{"formula": "CoNiPtSi6", "sg": "Imm2", "xc": "PW91", "near-Fermi-level density of states (DOS, window half-width ≈ 0.4 eV) [states/eV per atom]": 0.198, "enthalpy of mixing ΔH_mix from the Immm end members CoNi2Si6 and CoPt2Si6 [meV atom⁻¹]": 11.57}
{"formula": "Ta3MoO6", "sg": "R3", "xc": "r2SCAN+rVV10", "near-Fermi-level density of states (DOS, window half-width ≈ 0.4 eV) [states/eV per atom]": 0.519}
{"formula": "Zr4CN3", "sg": "C2/m", "case": "sulfur at the nitrogen position (site 2 of 2), dopant: S, 16.7%", "xc": "DFT-r2SCAN", "remark": "doubtful: the average over energy may be far from the value at the Fermi level itself, and can even change the other way", "near-Fermi-level density of states (DOS, window half-width ≈ 0.4 eV) [states/eV per atom]": 0.273}
{"formula": "HfTiSi4", "sg": "C2/m", "xc": "DFT-r2SCAN", "near-Fermi-level density of states (DOS, window half-width ≈ 0.4 eV) [states/eV per atom]": 0.242}
{"formula": "iron", "sg": "I4/mmm", "xc": "DFT-PBE", "near-Fermi-level density of states (DOS, window half-width ≈ 0.4 eV) [states/eV per atom]": 1.255, "max. atomic spin moment m_s [μ_B]": 1.542, "observed": "Fe (fcc, Fm-3m): ordered moment = 0.7 μB (for Fe, metastable fcc phase)"}
{"formula": "Ge5As3", "sg": "Pm-3m", "case": "neutral germanium vacancy (next to 6 Ge), 32-atom host supercell", "xc": "DFT-PBE", "near-Fermi-level density of states (DOS, window half-width ≈ 0.4 eV) [states/eV per atom]": 0.442}
{"formula": "TaW6Mo", "sg": "R-3m", "case": "neutral molybdenum vacancy, 32-atom host supercell", "xc": "DFT-PBEsol", "near-Fermi-level density of states (DOS, window half-width ≈ 0.4 eV) [states/eV per atom]": 0.513}
{"formula": "Ti2ReRu", "sg": "Fm-3m", "case": "W substituting for Re, 1 in 8", "xc": "optB88-vdW", "near-Fermi-level density of states (DOS, window half-width ≈ 0.4 eV) [states/eV per atom]": 0.688}
{"formula": "CoCuAl2", "sg": "P4/mmm", "xc": "DFT-PBEsol", "near-Fermi-level density of states (DOS, window half-width ≈ 0.4 eV) [states/eV per atom]": 0.442}
{"formula": "Hf2TiNb3N6", "sg": "P3m1", "case": "oxygen at the nitrogen position (site 3 of 6), dopant: O, 4.17%", "xc": "DFT-r2SCAN", "near-Fermi-level density of states (DOS, window half-width ≈ 0.4 eV) [states/eV per atom]": 0.299}
{"formula": "Ni3PdSi4", "sg": "Pm", "case": "In substituting for Si (site 4 of 4), 25% In", "xc": "DFT-PBE", "near-Fermi-level density of states (DOS, window half-width ≈ 0.4 eV) [states/eV per atom]": 0.315}
{"formula": "SrCuOS", "sg": "Pm", "case": "arsenic at the sulfur position (next to 1 Cu), 1 in every 8 substituted", "xc": "DFT-r2SCAN", "near-Fermi-level density of states (DOS, window half-width ≈ 0.4 eV) [states/eV per atom]": 0.225}
{"formula": "full-Heusler FeCo2Ge", "case": "neutral cobalt antisite on the germanium site, 32-atom host supercell", "xc": "DFT-PBEsol", "near-Fermi-level density of states (DOS, window half-width ≈ 0.4 eV) [states/eV per atom]": 0.769, "spin polarisation near the Fermi level [%]": -43.13, "net spin magnetic moment per cell [μ_B]": 43.4, "max. atomic spin moment m_s [μ_B]": 2.710}
{"formula": "Be3Cu", "sg": "C2/m", "case": "neutral Be vacancy (site 2 of 3), 24-atom cell", "xc": "PBE+D3(BJ)", "near-Fermi-level density of states (DOS, window half-width ≈ 0.4 eV) [states/eV per atom]": 0.164}
{"formula": "copper gallium oxide", "case": "fluorine at the oxygen position (site 3 of 4) in a sheet, dopant: F, 6.25%", "xc": "PBE+D3(BJ)", "near-Fermi-level density of states (DOS, window half-width ≈ 0.4 eV) [states/eV per atom]": 0.242}
{"formula": "Pt9GaSn2", "sg": "P-3m1", "xc": "DFT-r2SCAN", "near-Fermi-level density of states (DOS, window half-width ≈ 0.4 eV) [states/eV per atom]": 0.371}
{"formula": "Ge2InSbTe5", "sg": "P3m1", "case": "neutral germanium vacancy (site 2 of 2), 36-atom host supercell", "xc": "DFT-r2SCAN", "remark": "doubtful: the average over energy may be far from the value at the Fermi level itself, and can even change the other way", "near-Fermi-level density of states (DOS, window half-width ≈ 0.4 eV) [states/eV per atom]": 0.287}
{"formula": "SrZn2Sb2", "sg": "P-3m1", "case": "germanium at the antimony position, 1 in every 12 substituted", "xc": "DFT-r2SCAN", "remark": "doubtful", "near-Fermi-level density of states (DOS, window half-width ≈ 0.4 eV) [states/eV per atom]": 0.119}
{"formula": "Ta3Sn", "sg": "Pm-3n", "case": "Ti substituting for Ta, 1 in 24", "xc": "DFT-PBE", "remark": "doubtful", "near-Fermi-level density of states (DOS, window half-width ≈ 0.4 eV) [states/eV per atom]": 0.961}
{"formula": "Nb4AlC3", "sg": "P6_3/mmc", "case": "hafnium at the niobium position (3-fold site), dopant: Hf, 12.5%", "xc": "DFT-PBE", "near-Fermi-level density of states (DOS, window half-width ≈ 0.4 eV) [states/eV per atom]": 0.249}
{"formula": "Ga4Al2N5P", "sg": "P3m1", "case": "neutral gallium vacancy (site 3 of 4), 36-atom host supercell", "xc": "rev-vdW-DF2", "near-Fermi-level density of states (DOS, window half-width ≈ 0.4 eV) [states/eV per atom]": 0.067}
{"formula": "Pb3Si2C3", "case": "two-dimensional crystal", "xc": "DFT-PBEsol", "near-Fermi-level density of states (DOS, window half-width ≈ 0.4 eV) [states/eV per atom]": 0.211}
{"formula": "IrPtSi2(100) surface", "sg": "Pmn2_1", "case": "t_film = 7.1 Å", "xc": "r2SCAN+rVV10", "near-Fermi-level density of states (DOS, window half-width ≈ 0.4 eV) [states/eV per atom]": 0.410}
{"formula": "LaRhSi3", "sg": "I4mm", "case": "palladium at the rhodium position, dopant: Pd, 20%", "xc": "DFT-r2SCAN", "near-Fermi-level density of states (DOS, window half-width ≈ 0.4 eV) [states/eV per atom]": 0.316}
{"formula": "ZrAg", "sg": "R-3m", "case": "neutral zirconium vacancy, 32-atom host supercell", "xc": "DFT-PBEsol", "near-Fermi-level density of states (DOS, window half-width ≈ 0.4 eV) [states/eV per atom]": 0.888}
{"formula": "TiHf3C3N", "sg": "R3m", "case": "neutral Hf vacancy (site 1 of 3), 32-atom cell", "xc": "DFT (LDA)", "near-Fermi-level density of states (DOS, window half-width ≈ 0.4 eV) [states/eV per atom]": 0.248}
{"formula": "HfZr2CN2", "sg": "Fmm2", "xc": "revTPSS", "remark": "doubtful: the k-mesh, or the interpolation on it, may be too coarse", "near-Fermi-level density of states (DOS, window half-width ≈ 0.4 eV) [states/eV per atom]": 0.241}
{"formula": "zirconium triselenide", "sg": "P2_1/m", "case": "neutral selenium vacancy (site 2 of 3), 32-atom host supercell", "xc": "GFN1-xTB (tight binding)", "near-Fermi-level density of states (DOS, window half-width ≈ 0.4 eV) [states/eV per atom]": 0.201}
{"formula": "CoNiB", "sg": "Fmmm", "case": "neutral B vacancy, under -2.4% of biaxial strain in the (100) plane ({001} on the underlying tetragonal axes), 24-atom cell", "xc": "MS2", "near-Fermi-level density of states (DOS, window half-width ≈ 0.4 eV) [states/eV per atom]": 0.619, "spin polarisation near the Fermi level [%]": -27.47, "net spin magnetic moment per cell [μ_B]": 11.45, "max. atomic spin moment m_s [μ_B]": 1.450}
{"formula": "Hf2Zr3VN6", "sg": "C2", "case": "neutral zirconium vacancy (site 1 of 3), 36-atom host supercell", "xc": "DFT-PBEsol", "near-Fermi-level density of states (DOS, window half-width ≈ 0.4 eV) [states/eV per atom]": 0.318, "spin polarisation near the Fermi level [%]": -0.24, "net spin magnetic moment per cell [μ_B]": 2.706, "max. atomic spin moment m_s [μ_B]": 1.081}
{"formula": "In7Bi", "sg": "P-6m2", "xc": "PBE+D3(BJ)", "near-Fermi-level density of states (DOS, window half-width ≈ 0.4 eV) [states/eV per atom]": 0.518}
{"formula": "CsCl-type SrCd", "case": "indium at the cadmium position, dopant: In, 25%", "xc": "PBE+D3(BJ)", "near-Fermi-level density of states (DOS, window half-width ≈ 0.4 eV) [states/eV per atom]": 0.656}